First-principles data

We ran PET-MAD-S 1.6 (machine-learned potential) on a neutral V-on-W antisite (site 2 of 3) in W3VS8 in Pmm2 (24-atom cell, from the pure elements) (remark: doubtful: it includes the strain energy of another functional's geometry) and found that its formation energy is -0.5 eV.

We ran optB88-vdW on a neutral C-on-N antisite (site 2 of 2) in Ti4CN3 in R-3m (32-atom cell, from the pure elements) (remark: doubtful: it includes the strain energy of another functional's geometry) and found that its formation energy is 1.9 eV.

We ran PET-OMAD-S (machine-learned potential) on a neutral S-on-P antisite defect in NbPS in Immm (30-atom cell, from the pure elements) and found that its formation energy is 0.2 eV.

When a neutral vacant Mo site in MoSiC2 in P6_3mc (32-atom cell, from the pure elements) is calculated with PET-OMat-S (machine-learned potential), the formation energy is 2.6 eV.

When a neutral H interstitial defect in Li2TaNbO6 in R3 (40-atom cell, from the pure elements) is calculated with r2SCAN (remark: doubtful: it includes the strain energy of another functional's geometry), the formation energy is 1.4 eV.

We ran LDA on a neutral Li interstitial defect in CuPt-ordered InGaP2 (28-atom cell, from the pure elements) (remark: doubtful: it includes the strain energy of another functional's geometry) and found that its formation energy is -0.2 eV.

We ran PET-OMat-S+D3(BJ) (machine-learned potential) on a neutral vacant Se site (next to 3 W) in MoWS3Se in P3m1 (36-atom cell, from the pure elements) and found that its formation energy is 2.9 eV.

We ran PET-OMAD-S (machine-learned potential) on a neutral vacant Ge site (5-fold site) in LaRhGe3 in Fmm2 (under +1.2% of biaxial strain in the (110) plane (on the ordered crystal's own axes), 25-atom cell, from the pure elements) and found that its formation energy is 1.7 eV.